Simulation summary

Crystal & System & Theory & d(P-Ge) of the new bond, product [angstrom] & d(H-Ge) of the new bond, product [angstrom] \\
\hline
otherwise H-terminated Ge(110) & reaction PH3(g) → PH2* + H* (dissociative adsorption) at two bonded surface atoms (bare Ge and bare Ge), in-plane supercell area 1.36 nm² & r²SCAN+rVV10 & 2.34 & 1.54 \\
H-covered Si(001)-(2×1) with rebonded SB step edges, apart from the reacting sites & reaction PH3(g) → PH2* + H* (dissociative adsorption) at two neighbouring rebonded atoms at a step's foot (bare Ge and bare Ge), in-plane supercell area 4.73 nm² & r²SCAN+rVV10 & 2.34 & 1.54 \\